DFT results

Crystal; Case; Method; Remark; Average C–Si bond length (3 bonds of the defect C, 64-site supercell, single k-point) [Å]; Total spin magnetic moment [μ_B]
elemental silicon; tin–carbon defect pair (Sn_Si–C_i), defect charge -1, Cs point symmetry; r²SCAN; the defect has a further local mode, which wasn't calculated; 1.775; 1